Computed values

compound, space group, system, functional, result
Cs3La3Sb4, No. 220, -, HISS, band gap calculated with HISS 1.26 eV; calculated Eg^dir − Eg (HISS) 0.20 eV
RbMo2Br4Cl3, P2/c, -, r2SCAN+rVV10, net magnetic moment μ 0.00 μB/atom
C2N2S2, P21212, -, r2SCAN+D4, ρ 1.57 g/cm3; energy above the convex hull of competing phases 577 meV/atom
LiCr2Te4, No. 12, -, PBE, max. atomic moment 2.89 Bohr magnetons; magnetization 0.36 T; magnitude of the spin polarisation of the Fermi-level density of states 45 %; FM stabilisation energy against the most favourable competing order 10 meV per magnetic atom
Cr2MnSi6, Immm, -, PBE, max. atomic moment 0.87 Bohr magnetons; magnetization 0.00 T; magnitude of the spin polarisation of the Fermi-level density of states 0.0 %; FM stabilisation energy against the most favourable competing order -12.7 meV per magnetic atom
CuCoF6, No. 12, -, r2SCAN+U, heat of formation -1.89 eV atom⁻¹
MnBi2, No. 140, -, PBE, heat of formation 0.19 eV atom⁻¹
Li2FeF4, No. 139, -, r2SCAN+U, ρ 3.34 g/cm3; energy above the convex hull of competing phases 69 meV/atom
BaLaMn2O6, No. 148, -, PBE+U, V/N 13.2 Å³/atom
VMnBe4, No. 216, nonmagnetic calculation, r²SCAN, B0 187 GPa
UHg2Zn2, I4/mmm, -, PBE, net magnetic moment μ 0.00 μB/atom
FePaO4, No. 141, -, r2SCAN+U, heat of formation -2.97 eV atom⁻¹